Simulation summary

Formula  Case  Theory  Remark  O 1s core-level binding energy shift relative to the O average in the defect-free film [eV]
amorphous InGaZnO₄  O atom (neighbours Ga at 1.84 Å (which has 5 O), In at 2.09 Å (5 O), In at 2.13 Å (6 O); 2.51 Å from the defect) at interstitial H (charge -1; as H on metal; nearest metals Ga at 1.8 Å, In at 2.0 Å, Ga at 2.9 Å, In at 2.9 Å and In at 3.0 Å)  LAK ΔSCF on r²SCAN geometries  not checked against measurements; a learned potential made the glass; usually not the lowest form at this charge; without the cell's charged background, about 0.2 eV higher per unit of positive charge  -0.53